DFT results

Task: estimate the r2SCAN meta-GGA result for a Hf atom (bonded to 6 O at 2.03 to 2.29 Å and 1 Al at 3.33 Å; 4.0 Å from the defect's centre; 2.8 Å into the amorphous HfO2 from the electrode's outer plane) at C on O's site (0.4 Å outside the electrode's outer plane) in a stack of Ti₃AlC(001)–amorphous HfO₂–Ti₃AlC(001) junction (remark: one small model of the interface; includes a wider rearrangement of the stack; atoms move off their sites; the stack's own moments are left out).
Answer: Bader charge on Hf in the ground state 2.49 e and electron gain on the core-hole atom in bands within about 1 eV of the Fermi level 0.56